Simulation summary

DFT-PBEsol run on tetragonal CdBeSe2 (I-42d, tetragonal) finished: elastic constant C13 = 51.02 GPa, elastic constant C33 = 79.51 GPa, elastic constant C44 = 38.07 GPa, Poisson's ratio (Hill average) = 0.303, longitudinal speed of sound in a polycrystal = 4.382 km/s, transverse speed of sound in a polycrystal = 2.328 km/s
vdW-DF run on monoclinic BiScO4 (P2/c, monoclinic) finished: calculated band gap = 1.12 eV
SevenNet-0 (machine-learned potential) run on cubic PbFeCo2 (Fm-3m, cubic) (remark: without LO-TO splitting) finished: highest zone-center phonon = 155 cm⁻¹
v2-sregTM run on orthorhombic Zn3Cd2S2Se3 (Imm2, orthorhombic) finished: electron effective mass = 0.13 electron masses